Simulation summary

CGaNbW (Pm) by PET-MAD-S 1.6 (machine-learned potential) -> ΔHf -0.30 eV atom⁻¹
AgPbOBr (P4/nmm) by MACE-MPA-0 (machine-learned potential) (remark: doubtful: it includes the strain energy of another functional's geometry) -> ΔHf -0.81 eV atom⁻¹